antiperovskite InSc3N [Pm-3m, cubic], -1.2% uniaxial strain along [110] / LDA / average DOS within approximately ±0.2 eV of the Fermi level 0.471 states/eV per atom
NiPdSi4 [R-3m, rhombohedral] / PET-OMat-S (machine-learned potential) (remark: doubtful: it relaxed to a cell whose proportions differ from the given one's by over 8%) / K_0 132 GPa
ZrHfO4 [Cmmm, orthorhombic], +0.5% biaxial strain in the (100) plane / GGA-PBEsol / lowest optical phonon frequency at Γ (imaginary shown as negative) 108.6 cm⁻¹ / directionally averaged lattice thermal conductivity κ_L at 300 K 17.32 W/(m·K) / mean κ_lat of the monoisotopic crystal at T = 300 K 17.47 W/(m·K)
Au3Ni [I4/mmm, tetragonal] / r²SCAN / cell volume per atom 15.8 A^3/atom
ZnSiN2 [R3m, rhombohedral] / rev-vdW-DF2 / ΔH_f -0.62 eV per atom
MnCuF6 [R-3] / RPA@r2SCAN (remark: not the ground state) / ΔH_f -2.10 eV per atom
TaOs2In [Fm-3m] / AM05 / cell volume per atom 15.9 A^3/atom
B3As2Sb [Imm2, orthorhombic], -1.5% uniaxial strain along [010] / HSE / calculated minimum direct band gap 2.105 eV